{"compound": "Cd4ZnS3Se2", "space_group": "Cm", "system": "(010) surface, 6.2 Å film", "method": "BEEF-vdW", "remark": "doubtful: it includes the strain energy of another functional's geometry", "surface energy [J/m2]": 0.39}
{"compound": "Al2IrV (110) surface", "space_group": "Fm-3m, cubic", "system": "t_film = 4.3 Å", "method": "MACE-MPA-0 (machine-learned potential)", "surface energy [J/m2]": 1.65}
{"compound": "RuGdO4 (001) surface", "space_group": "P2_1/c, monoclinic", "system": "t_film = 7.2 Å", "method": "r2SCAN meta-GGA", "remark": "not the ground state; doubtful: it includes the strain energy of another functional's geometry", "surface energy [J/m2]": 1.22}
{"compound": "Ni2Co5Fe (100) surface", "space_group": "I4/mmm, tetragonal", "system": "t_film = 5.2 Å", "method": "HSE06 hybrid DFT", "remark": "doubtful: it includes the strain energy of another functional's geometry", "surface energy [J/m2]": 1.82}
{"compound": "TiNb2N3", "space_group": "P-6m2", "system": "(11-20) surface, 8.7 Å film", "method": "SevenNet-0 (machine-learned potential)", "surface energy [J/m2]": 2.23}
{"compound": "α′-InAg3 (111) surface", "space_group": "Pm-3m, cubic", "system": "t_film = 7.2 Å", "method": "PET-MAD-S 1.6 (machine-learned potential)", "surface energy [J/m2]": 0.73}
{"compound": "Ga3NiRh2Zr3 (10-10) surface", "space_group": "P-62m, hexagonal", "system": "t_film = 18.5 Å", "method": "r2SCAN meta-GGA", "surface energy [J/m2]": 2.08}
{"compound": "Ta2CN (11-20) surface", "space_group": "P-6m2, hexagonal", "system": "t_film = 4.5 Å", "method": "r2SCAN meta-GGA", "surface energy [J/m2]": 3.10}
{"compound": "ZnCo2ScGe2 (11-20) surface", "space_group": "P-3m1, trigonal", "system": "t_film = 7.9 Å", "method": "r2SCAN meta-GGA", "surface energy [J/m2]": 1.68}
{"compound": "Lu5Ir2", "space_group": "C2/c", "system": "(001) surface, 10.4 Å film", "method": "r2SCAN+SOC", "remark": "doubtful: it includes the strain energy of another functional's geometry", "surface energy [J/m2]": 1.45}
{"compound": "InRu4Hf5 (110) surface", "space_group": "P4/mmm, tetragonal", "system": "t_film = 9.0 Å", "method": "HSE06 hybrid DFT", "remark": "doubtful: it includes the strain energy of another functional's geometry", "surface energy [J/m2]": 2.20}
{"compound": "HgK2Cs2Sb2 (11-20) surface", "space_group": "R-3m, rhombohedral", "system": "t_film = 9.1 Å", "method": "HSE06 hybrid DFT", "surface energy [J/m2]": 0.21}
{"compound": "CuTiHf (100) surface", "space_group": "P4/nmm, tetragonal", "system": "t_film = 7.6 Å", "method": "r2SCAN+D3(BJ)-ATM", "surface energy [J/m2]": 2.47}
{"compound": "ordered Cs0.5Rb0.5BiS2 (100) surface", "space_group": "C2, monoclinic", "system": "t_film = 11.8 Å", "method": "mBEEF", "remark": "doubtful: it includes the strain energy of another functional's geometry", "surface energy [J/m2]": 0.26}
{"compound": "VRh4Pt4", "space_group": "I4/mmm", "system": "(110) surface, 11.5 Å film", "method": "GGA-PBEsol", "surface energy [J/m2]": 2.30}
{"compound": "Ni5Ir4 (100) surface", "space_group": "I4/mmm, tetragonal", "system": "t_film = 7.8 Å", "method": "HSE06 hybrid DFT", "remark": "doubtful: it includes the strain energy of another functional's geometry", "surface energy [J/m2]": 1.86}
{"compound": "Mo2W3Nb3 (100) surface", "space_group": "Immm, orthorhombic", "system": "t_film = 9.0 Å", "method": "PET-OMat-S (machine-learned potential)", "surface energy [J/m2]": 2.70}
{"compound": "Al2SiSe (110) surface", "space_group": "I-42d, tetragonal", "system": "t_film = 8.0 Å", "method": "MS-PBEl", "remark": "doubtful: it includes the strain energy of another functional's geometry", "surface energy [J/m2]": 0.71}
{"compound": "NaIrS2", "space_group": "P-3m1", "system": "(11-20) surface, 5.4 Å film", "method": "PET-OMat-S+D3(BJ) (machine-learned potential)", "surface energy [J/m2]": 1.41}
{"compound": "Cu8Co (001) surface", "space_group": "I4/mmm, tetragonal", "system": "t_film = 7.1 Å", "method": "MACE-MPA-0 (machine-learned potential)", "surface energy [J/m2]": 1.50}
{"compound": "alpha″-Fe8N (101) surface", "system": "t_film = 4.1 Å", "method": "MEAM (force field)", "surface energy [J/m2]": 1.99}
{"compound": "Al2Ni2Co (001) surface", "space_group": "I4/mmm, tetragonal", "system": "t_film = 21.5 Å", "method": "r2SCAN meta-GGA", "surface energy [J/m2]": 2.49}
{"compound": "ordered Mg0.25Cd0.75S0.25Te0.75 (11-20) surface", "space_group": "P3m1, trigonal", "system": "t_film = 6.7 Å", "method": "N12-SX", "remark": "doubtful: it includes the strain energy of another functional's geometry", "surface energy [J/m2]": 0.20}
{"compound": "CaZn2Al2", "space_group": "P4/nmm", "system": "(110) surface, 4.1 Å film", "method": "r2SCAN+D3(BJ)", "surface energy [J/m2]": 1.23}